First-principles data

formula & symmetry & case & theory & result & experiment \\
\hline
ZnSnP₂ & P4̄m2, #115 & at 4 GPa & r2SCAN & a 3.941 Å; c-axis lattice parameter 5.535 Å; theoretical density 4.754 g cm⁻³; mean nearest-neighbor separation 2.371 Å; minimum distance from Sn to its nearest neighbors 2.487 Å; d_max from Sn to its first coordination shell 2.487 Å & ZnSnP2 (chalcopyrite, I-42d) at ambient pressure: density 4.527 g/cm³ (X-ray) \\
RbSrH₂F & P4/mmm, #123 & - & LDA & lowest zone-center optical phonon frequency (negative if imaginary) -114.2 cm⁻¹; mean clamped-ion dielectric constant 2.917; mean long-wavelength refractive index 1.708; linear birefringence (e-ray index minus o-ray index) -0.049 & - \\